Simulation summary

Calculations on MeOH adsorbed on Ru(0001), with a quarter layer of O in hcp hollows (2×2) (coverage 0.99 per nm², intact) with RPBE yield a length of the shortest adsorbate-to-surface O-Ru bond of 2.36 Å.